Simulation summary

HSE03+SOC run on TiPt2 (space group Immm, #71), (0 1 0) face, 5.7 Å thin film finished: work function φ = 4.49 eV
DFT (PBEsol) run on LaCu2SnSb, film, in (110) orientation,, thickness ≈ 9 Å, indexed as {100} in the underlying tetragonal cell finished: work function φ = 3.92 eV
HISS run on Sc3Mo4 (space group I4/mmm), (100) surface, 6.3 Å film finished: work function φ = 3.48 eV
hybrid DFT (HSE06) run on Sc2HfIn (space group P4/mmm, #123), (1 1 0) face, 9.2 Å thin film finished: work function φ = 3.71 eV
WC run on paramontroseite VO2, (1 0 0) face, 18.5 Å thin film finished: work function φ = 5.61 eV [lab value: VO2 (P21/c): work function = 4.81 eV]
HISS run on Zr2NbPd (space group P4/mmm, #123), (1 1 0) face, 9.5 Å thin film finished: work function φ = 4.00 eV
DFT (PBEsol) run on Ti2Ni2Zn3 (space group R-3m, #166), (0001) face, 12.4 Å thin film finished: work function φ = 4.39 eV
rVV10 run on MgZnBi (space group C2/m, #12), 2D form, 2-layer finished: work function φ = 4.13 eV